Formula  Symmetry  Case  Method  Calculated minimum direct band gap [eV]
GeSi5  P-3m1  +1% uniaxial strain along [0001]  DFT (PBEsol)  1.037